First-principles data

ordered Hf₀.₅Ti₀.₅NbSi₂ [No. 47] (under an applied pressure of 10 GPa) was studied in DFT-PBE, where its D(E) averaged from about 0.2 eV below to about 0.2 eV above EF equals 0.486 states/eV per atom.

Within DFT (LDA), ordered Sn₀.₁₂₅Si₀.₃₇₅Ge₀.₅ [No. 8] is found to have a D(E) averaged from about 0.2 eV below to about 0.2 eV above EF of 0.039 states/eV per atom.

Within LAK, ordered TiSe₀.₅S₀.₅ [No. 44] is found to have a D(E) averaged from about 0.2 eV below to about 0.2 eV above EF of 0.161 states/eV per atom and an average Fermi velocity of 2.495 10⁵ m/s.

Within PBE+D3(BJ), intermetallic SnIn [No. 12] (fixed AgIn cell) is found to have a D(E) averaged from about 0.2 eV below to about 0.2 eV above EF of 0.453 states/eV per atom.

ScIn₂P₂Bi [No. 187] was studied in DFT-PBE, where its D(E) averaged from about 0.2 eV below to about 0.2 eV above EF equals 0.599 states/eV per atom.

Within DFT-PBE, intermetallic RuCo₅ [No. 10] (uniaxial strain ε = +1% along [010]) is found to have a D(E) averaged from about 0.2 eV below to about 0.2 eV above EF of 1.416 states/eV per atom, a spin polarization P close to the Fermi level of -43.84 %, a maximum site-projected spin moment of 1.747 Bohr magnetons, an E(ε) − E(0) of 0.948 meV atom⁻¹ and a σ_uniaxial (tensile > 0) of 2.570 GPa.

TaWMoS6 [P3m1] (+1.5% biaxial strain in the (0001) plane, other dimensions held) was studied in r2SCAN+D3(BJ), where its D(E) averaged from about 0.2 eV below to about 0.2 eV above EF equals 0.261 states/eV per atom, its E(ε) − E(0) equals 7.585 meV atom⁻¹ and its average in-plane normal stress (+ tensile, − compressive) equals 4.255 GPa.

Within rev-vdW-DF2, Al2B2N3Sb [P-6m2] is found to have a D(E) averaged from about 0.2 eV below to about 0.2 eV above EF of 0.491 states/eV per atom.